Simulation summary

Within DFT (PBEsol), InAlO$_{3}$ [R3m] (-3.6% biaxial strain in the (11-20) plane, other dimensions held) is found to have a theoretical lowest direct bandgap of 2.997 eV. Within DFT-LDA, NaGeCl$_{3}$ [R3c] (+2.25% biaxial strain in the (0001) plane) is found to have a theoretical lowest direct bandgap of 3.905 eV. Within DFT (PBEsol), Fr6Se2IBr [P-6m2] (+2% biaxial strain in the (0001) plane, other dimensions held) is found to have a theoretical lowest direct bandgap of 1.369 eV. Within optB86b-vdW, K$_{2}$Sn$_{2}$PSb [P3m1] (on the lattice of Rb2Sn2PSb) is found to have a theoretical lowest direct bandgap of 0.150 eV. Cd$_{4}$Te$_{3}$Se [Amm2] was studied in hybrid DFT (HSE06), where its theoretical lowest direct bandgap equals 1.367 eV. Within hybrid DFT (HSE06), Rb$_{4}$ZnSb$_{2}$ [R$\bar{3}$m] is found to have a theoretical lowest direct bandgap of 1.403 eV and a hole effective mass m$_{h}$* harmonically averaged over directions of 1.916 m₀. Within hybrid DFT (HSE06), Y$_{2}$InSbO$_{7}$ [Ama2] is found to have a theoretical lowest direct bandgap of 4.489 eV. When Y2InSbO7 (pyrochlore, Fd-3m) is measured, the optical gap is 2.62 eV. rhombohedral BaTiO$_{3}$ was studied in hybrid DFT (HSE06), where its theoretical lowest direct bandgap equals 4.120 eV. As measured, BaTiO3 (tetragonal, P4mm) has a smallest direct gap of 3.05 eV (single crystal, 298 K, from k^2 extrapolation, optical absorption edge). CuPt-ordered InAlP$_{2}$ [R3m] (-1% uniaxial strain along [0001]) was studied in hybrid DFT (HSE06), where its theoretical lowest direct bandgap equals 2.500 eV. Experiment gives Al0.5In0.5P (alloy, F-43m) a smallest direct gap of 2.61 eV (film, 6e+17 carriers per cm³, p-type cladding layer in laser structure, photoreflectance). MgZn$_{4}$S$_{3}$Se$_{2}$ [R3m] (+1.2% uniaxial strain along [1-100]) was studied in GW (G0W0@r²SCAN), where its theoretical lowest direct bandgap equals 2.953 eV. NaAuH$_{2}$ [R$\bar{3}$m] was studied in DFT (PBEsol), where its theoretical lowest direct bandgap equals 1.729 eV. Within hybrid DFT (HSE06), AgInSiS4 [I-4] (on the lattice of AgInSiSe4) is found to have a theoretical lowest direct bandgap of 3.014 eV. chalcopyrite ZnSiAs$_{2}$ [I$\bar{4}$2d] (at 3 GPa) was studied in hybrid DFT (HSE06), where its theoretical lowest direct bandgap equals 1.746 eV. In experiments on ZnSiAs2 (I-42d) at ambient pressure, the smallest direct gap is 2.13 eV (300 K, A transition, electroreflectance). Zr2SnS5Se [P3m1] (at 3 GPa) was studied in HSE12s, where its theoretical lowest direct bandgap equals 1.891 eV. Within AK13, CsMg2Cd2P3 [P4mm] is found to have a theoretical lowest direct bandgap of 1.902 eV. Sb$_{6}$S$_{3}$Se$_{2}$Te$_{4}$ [Cm] was studied in optB88-vdW, where its theoretical lowest direct bandgap equals 0.244 eV.